First-principles data

Stillinger-Weber (force field) predicts that CdHg<sub>2</sub>Zn<sub>2</sub>S<sub>5</sub> (cadmium mercury zinc sulfide) (Imm2, no. 44) (biaxially strained by -1.5% in the (010) plane) has a total energy per atom referenced to zero strain of 3.835 meV atom⁻¹ and a mean biaxial stress (tension positive) of -1.785 GPa. rigid-ion Morse (force field) predicts that Sr<sub>2</sub>TiSnO<sub>6</sub> (strontium titanium tin oxide) (I4/m, no. 87) (biaxially strained by +1.2% in the (001) plane) (remark: doubtful) has a total energy per atom referenced to zero strain of 3.120 meV atom⁻¹ and a mean biaxial stress (tension positive) of 3.193 GPa. DFT (PBEsol) gives a sheet of lead monoselenide (uniaxially strained in-plane by -0.5%, normal to a shortest lattice vector) a total energy per atom referenced to zero strain of 0.133 meV atom⁻¹ and a uniaxial stress as force per unit width (positive for tension) of -0.174 N/m. DFT (PBE) gives SrPt2As2 (P4/nmm) (-0.75% uniaxial strain along [100]) a total energy per atom referenced to zero strain of 0.253 meV atom⁻¹ and an applied uniaxial stress (σ > 0 for tension) of -0.465 GPa. DFT (PBE) predicts that zinc blende ZnS (F-43m, no. 216) (biaxially strained by -1% in the (001) plane) has a total energy per atom referenced to zero strain of 1.117 meV atom⁻¹ and a mean biaxial stress (tension positive) of -0.909 GPa. GFN1-xTB (tight binding) predicts that Ga<sub>8</sub>PAs<sub>7</sub> (Cm, no. 8) (+3.6% [001]/[010] shear strain) has a total energy per atom referenced to zero strain of 3.081 meV atom⁻¹ and a shear stress of 1.169 GPa. PET-OMat-S (machine-learned potential) gives MnCoNi2 (Pmmm) (-0.8% uniaxial strain along [100]) a total energy per atom referenced to zero strain of 0.368 meV atom⁻¹ and an applied uniaxial stress (σ > 0 for tension) of -1.321 GPa. GFN1-xTB (tight binding) gives CdZnGa<sub>4</sub>O<sub>8</sub> (cadmium zinc gallium oxide) (C2/m, no. 12) (biaxially strained by -1% in the (001) plane) a total energy per atom referenced to zero strain of 1.244 meV atom⁻¹ and a mean biaxial stress (tension positive) of -1.767 GPa. DFT-LDA gives Y<sub>2</sub>ScInN<sub>4</sub> (yttrium scandium indium nitride) (C2/m, no. 12) (+2.4% uniaxial deformation along [001], cell otherwise fixed) a total energy per atom referenced to zero strain of 7.634 meV atom⁻¹ and an applied uniaxial stress (σ > 0 for tension) of 7.808 GPa. DFT (r2SCAN) predicts that a sheet of cadmium diiodide (under an in-plane biaxial strain of +4%) has a total energy per atom referenced to zero strain of 18.27 meV atom⁻¹ and a mean in-plane 2D stress (positive = tensile) of 1.264 N/m. DFT (PBEsol) predicts that GeSiO<sub>4</sub> (Cmmm, no. 65) (+3% uniaxial deformation along [010], cell otherwise fixed) has a total energy per atom referenced to zero strain of 11.07 meV atom⁻¹ and an applied uniaxial stress (σ > 0 for tension) of 13.62 GPa. DFT (PBE) predicts that CaCdO2 (P4/mmm) (+2.4% biaxial strain in the (001) plane) has a total energy per atom referenced to zero strain of 9.200 meV atom⁻¹ and a mean biaxial stress (tension positive) of 4.277 GPa.